Simulation summary

Crystal, Theory, Remark, ΔE_rxn (species adsorbed separately) [eV]
CCHCH₂CCCH₂CH₂CHO* dissociation to CCHCH₂CCCH₂CH₂CO* + H* at the (0001) surface of ruthenium, optB88-vdW//rev-vdW-DF2, not checked against measurements, -0.44
CO₂* dissociation to CO* + O* at the (111) surface of molybdenum, r2SCAN+rVV10//rev-vdW-DF2, not checked against measurements, -0.58